First-principles data

- unsupported (110) thin film of polar orthorhombic HfO$_{2}$ (space group Pmn21) with a thickness of 5 metal-atom layers, top and bottom surfaces each with 2 O swapped for as many NH per 47 Å², Miller indices of the 3.4 × 5.1 × 3.8 Å cell: r²SCAN+rVV10 (remark: not checked against measurements) polar displacement in the film's middle as a share of the bulk's (along the bulk's direction) 101 %, polar displacement of the cations relative to the anions in the film's middle (in-plane magnitude) 0.316 Å, polar displacement of the cations relative to the anions in the film's middle (out-of-plane magnitude) 0.000 Å
- HfB2 (P6/mmm): optB86b-vdW on r²SCAN geometries formation energy -1.04 eV/atom [lab value: formation enthalpy = -1.163 eV/atom (hexagonal, 298 K)]
- wurtzite-structure AlN with 8.33% of its cation sites occupied by La, (0001) film, biaxial strain ε = 0%, one Al$_{44}$La$_{4}$N$_{48}$ quasirandom cell, lowest-lying unconstrained +P to −P path found, 48 f.u.: HSE06 on r²SCAN+rVV10 geometries (remark: not checked against measurements) switching barrier 53.8 meV per formula unit
- amorphous InGaZnO$_{4}$ surface at a coverage of 6.9 OH per nm², surface O atom (bonded to H and 2 Zn, and to Mg of the adsorbate; 1.8 Å below the adsorbate-free surface's top heavy atom) beside the adsorbed product of the step O-H* + O-Mg(C5H5)* → (O)2Mg* + CpH (earlier: MgCp2 binds at O-H and loses Cp as CpH), adsorbate coverage of 0.86 per nm²: PBEsol ΔSCF on r²SCAN+rVV10 geometries (remark: its lab check passed, but had no case like this; one small patch, and a learned potential made the glass; the surface is metastable, as it has a lower form; the product may have lower forms) core-level O 1s binding energy (from the vacuum level of the adsorbate-free surface, calibrated to one measured line) 537.18 eV, core-level O 1s binding-energy shift (relative to the substrate's own line) 2.54 eV
- wurtzite GaN (P6$_{3}$mc), Si-vacancy pair (Si$_{\mathrm{Ga}}$–v$_{\mathrm{N}}$), net magnetization 0 μB (q = +2), 1 μB (q = +1): DD-r²SCAN (remark: the pair isn't bound at some charges; such barriers missed their lab check, and real ones can be far lower) classical capture barrier from the configuration-coordinate curves (electron capture at charge +2) 0.11 eV, Marcus capture barrier (electron capture at charge +2) 0.11 eV, classical capture barrier from the configuration-coordinate curves (hole capture at charge +1) 1.43 eV, Marcus capture barrier (hole capture at charge +1) 1.19 eV
- an isolated pair of neutral Ti and As atoms, lowest electronic state found, relative to the separate atoms: scalar-relativistic PBE0 (remark: not checked against measurements) interaction energy (2 Å apart) -1.695 eV
- hydroxylated m-ZrO$_{2}$($\bar{1}$11) slab carrying 4.5 bridging OH per nm², reaction O-H* + MoO2Cl2 → O-MoO2Cl* + HCl at a full inhibitor layer of acetylacetone (enol) (bound by Hacac + OH* → C5H7O2* + H2O; 3.0 per nm²), less one molecule per cell,, 1.33 nm² of surface per supercell: HSE06-D3(BJ)//r²SCAN+rVV10 (remark: not checked against measurements; the reference layer relaxed to a lower form) reaction energy (from the separated reactants to the separated products) -1.24 eV
- gas-phase reaction LaFCl2 → LaCl2 + F: a collision-limit estimate on ωB97M-V//PBE0-D3(BJ) (remark: not checked against measurements) log10 of an upper bound on the high-pressure rate constant in s⁻¹ (200 °C) -57.9, log10 of an upper bound on the high-pressure rate constant in s⁻¹ (300 °C) -44.9, log10 of an upper bound on the high-pressure rate constant in s⁻¹ (400 °C) -35.8
- ZrO$_{2}$:(Sc,Ta) in the polar Pca2₁ phase, on 3.12% and 3.12% of cation sites respectively, all stresses relaxed to zero, one SQS model Zr$_{30}$ScTaO$_{64}$, homogeneous (not domain-wall) switching with polar and spacer layers swapped: LDA (remark: not checked against measurements) energy of the reversed state relative to the start, with the dopants left in place -0.2 meV per formula unit, spontaneous polarization (half the charge switched along c) 56.5 μC/cm²
- otherwise H-covered Si(001)-2×1, reaction Cl* + H* → HCl(g) (recombinative desorption) at the two atoms of one dimer (Si-Cl and Sn-H), 2.36 nm² cell: rev-vdW-DF2//r²SCAN+rVV10 (remark: not checked against measurements) reaction energy (to the separated products) 2.01 eV, reaction energy (to the adsorbed products, before desorption) 1.72 eV, desorption energy of the gaseous product 0.29 eV
- a-InGaZnO (In:Ga:Zn = 10:1:1), In atom (neighbours O at 2.12, 2.13, 2.15, 2.18, 2.29 and 2.31 Å; nearest metal In at 3.11 Å; 2.67 Å from the defect) at interstitial H (charge +1; as a hydroxyl; nearest metals In at 2.6 Å, In at 2.7 Å, In at 2.8 Å, Ga at 3.0 Å and In at 3.2 Å): r2SCAN (remark: not checked against measurements; a learned potential made the glass; without the cell's charged background, about 0.2 eV higher per unit of positive charge; with the core hole its sign may differ) initial-state In 1s binding-energy shift (relative to its element's mean in the defect-free film) -0.03 eV, initial-state In 1s binding-energy shift (relative to the same atom without the defect) 0.40 eV
- bare Mo(110), surface Mo atom (bonded to 10 Mo, and to Cl of the adsorbate; level with the adsorbate-free surface's top heavy atom; one of 4 alike) beside reacted HfCp2Cl2 (split into C10H9ClHf (on Mo), H (on Mo) and Cl (on Mo)), coverage 0.89 per nm²: r²SCAN ΔSCF on r²SCAN+rVV10 geometries (remark: its lab check passed, but had no case like this; other products may be lower) core-level Mo 3d5/2 binding energy (from the Fermi level, calibrated to one measured line) 227.71 eV, core-level Mo 3d5/2 binding-energy shift (relative to the substrate's own line) -0.19 eV, initial-state part of the Mo 3d5/2 shift (relative to the substrate's own line) -0.04 eV, final-state (screening) part of the Mo 3d5/2 shift (relative to the substrate's own line) -0.15 eV
- clean TiSi$_{2}$(001) with the C54 structure, reaction HfCp2Cl2 → Hf(C5H5)2Cl* + Cl* (HfCp2Cl2 = dichlorobis(cyclopentadienyl)hafnium), 1.57 nm² of surface per supercell: r²SCAN+rVV10 (remark: this method missed its lab check on barriers; the adsorbed molecule has a nearly broken bond; the slab has a lower form) activation barrier (from the adsorbed state) 0.58 eV
- an interstitial O2 molecule in amorphous In-Zn oxide (In:Zn = 1:2), at a site beside a void where it rests at charge 0 as a triplet O2 molecule, with O bonded to In at 2.38 Å, and O bonded to In at 2.57 Å: HSE06 (remark: a learned potential made the glass; not checked against measurements, and a related check on crystals missed; one site in one model) transition level below conduction band (0/-2) 0.46 eV, transition level below conduction band (0/-1) 0.94 eV, transition level below conduction band (-1/-2) -0.02 eV
- the second transition state in the aqueous cleavage of the Si-O bond of Si(OSiH3)2(OCH3)-OSiH3 (a cluster model of SiO2) by HF2⁻, 3 further explicit waters, etchant at 1 mol/L, associative path; at this point: Si-O breaks and H transfer: ωB97M-V/SMD//B3LYP-D4 Si-O Wiberg bond order (bond to the leaving group) 0.17, intrinsic atomic orbital charge on the central Si 1.95 e, intrinsic atomic orbital charge on the leaving O -0.88 e
- a-InGaZnO (In:Ga:Zn = 3:1:2), O atom (neighbours Zn at 1.92 Å (which has 4 O), Zn at 2.07 Å (5 O), In at 2.15 Å (5 O), In at 2.24 Å (6 O); 2.36 Å from the defect) with the most spin in its sphere at interstitial H (charge 0; as H on metal; nearest metals Zn at 1.7 Å, In at 1.9 Å, In at 2.8 Å, Zn at 2.9 Å and Zn at 3.0 Å): r2SCAN (remark: a learned potential made the glass; the structure isn't a minimum in HSE06; this form is never the stable one in HSE06) isotropic ¹⁷O hyperfine coupling -20.8 MHz, principal ¹⁷O hyperfine value (smallest in size) 8.9 MHz, principal ¹⁷O hyperfine value (middle in size) 9.4 MHz, principal ¹⁷O hyperfine value (largest in size) -80.7 MHz
- In_3/W$_{2}$N(001), tetragonal β-Mo$_{2}$N prototype, unterminated, not reacted with the substrate: RPBE (remark: the same calculation in r2SCAN+rVV10 missed its lab check; the surface is metastable, as it has a lower form) energy of the heaped or upright form less the flat-lying form 0.43 eV
- gaseous Si(iPr)Cl3⁻, doublet, anion of: trichloro(isopropyl)silane: ωB97X-D3(BJ) Si-C distance (center to ligand) 1.906 Å, shortest Si-Cl distance (center to ligand) 2.124 Å, longest Si-Cl distance (center to ligand) 2.296 Å, smallest C-Si-Cl angle 95 degrees, largest C-Si-Cl angle 104 degrees, smallest Cl-Si-Cl angle 98 degrees
- conversion of the ring species cyclo[C(CHC)CCHCHCH]* to cyclo[C(CHC)CCCHCH]* with release of H* onto Ir(111): RPBE//rev-vdW-DF2 (remark: not checked against measurements) reaction energy (each species adsorbed separately) 0.08 eV
- elementary step RhHCl2* + H* → RhCl2* + H2* on Al/Rh-terminated RhAl(110): optB88-vdW//rev-vdW-DF2 (remark: this method puts whole depositions too far uphill) reaction energy (each species adsorbed separately) 0.17 eV
- a-SiO$_{2}$ with a surface OH coverage of 4.1 per nm², reaction O-H* + Ru(EtCp)(dmpd) → O-Ru(EtCp)* + Hdmpd (Ru(EtCp)(dmpd) = (2,4-dimethylpentadienyl)(ethylcyclopentadienyl)ruthenium) at a full inhibitor layer of (dimethylamino)trimethylsilane (bound by SiMe3(NMe2) + H* → SiC3H9* + C2H7N; 2.8 per nm²), less one molecule per cell,, 1.45 nm² of surface per supercell: HSE06-D3(BJ)//r²SCAN+rVV10 (remark: not checked against measurements; one patch of a glass that a learned potential made; the slab has a lower form; the top may be a constrained point on the way into the layer) transition-state energy (relative to the separated reactants) 1.15 eV, shift of the transition-state energy by the inhibitor (inhibited less uninhibited surface, each at its best site) 1.71 eV
- gaseous GaH2: ωB97M-V//PBE0-D3(BJ) ground-state spin multiplicity 2
- neutral N atom interacting with a neutral Cd atom in vacuum, lowest electronic state found, unrestricted calculation: scalar-relativistic r²SCAN expectation value of S² (0.15 Å apart) 0.76, expectation value of S² (0.2 Å apart) 0.76, expectation value of S² (0.25 Å apart) 0.76, expectation value of S² (0.3 Å apart) 0.76, expectation value of S² (0.35 Å apart) 0.75, expectation value of S² (0.4 Å apart) 0.76
- adsorbed SiHF on Rh(111): rev-vdW-DF2 net Bader charge on the adsorbate 0.58 e, work function change on adsorption (one adsorbate per 1.01 nm²) 0.16 eV, highest harmonic wavenumber of the adsorbate 2081 cm-1